First-principles data

Crystal	Case	Method	Remark	Result
the reaction CHCCHC* → CCHC* + CH* on Ir(111) precovered with 5.8 O per nm²	1.03 nm² cell	optB88-vdW//rev-vdW-DF2	the same calculation in rev-vdW-DF2 missed its lab check on clean surfaces' barriers; the barrier may be too high, as the path starts above the reactants' lowest state; the layer rearranges into a higher form than its reference, and a lower one may exist	activation barrier from the adsorbed reactant 1.68 eV; reverse activation barrier from the separately adsorbed products 1.59 eV
the reaction Si3H8* → SiH3SiHSiH3* + H* on Si-terminated tetragonal MoSi2(112) precovered with 8.1 Cl per nm²	1.24 nm² cell	r2SCAN+rVV10//rev-vdW-DF2	the same calculation in rev-vdW-DF2 missed its lab check on clean surfaces' barriers; the surface itself rearranges; the layer has a lower arrangement that the search missed; the layer rearranges into a higher form than its reference, and a lower one may exist; may include a further rebuilding of the surface	activation barrier from the adsorbed reactant 2.03 eV